cubic Cu1 Rh1 Ru1 Si1 (F4̄3m, No. 216) / r²SCAN / interband ε2 (3 eV) 13 / interband ε2 (5 eV) 7.7
Ba2PtAuZn6 (Fm-3m) / r²SCAN / interband ε2 (0.5 eV) 4.1 / interband ε2 (0.75 eV) 14 / interband ε2 (1 eV) 15 / interband ε2 (1.25 eV) 6.1 / interband ε2 (1.5 eV) 7.7 / interband ε2 (2 eV) 18
tetragonal Ga2 Ta1 Zn1 (I4̄m2, No. 119) / r²SCAN / interband ε2 (3 eV) 21 / interband ε2 (5 eV) 16
tetragonal Ag4 La1 Y5 (P4/mmm, No. 123) / r²SCAN / interband ε2 (3 eV) 6.1 / interband ε2 (5 eV) 4.2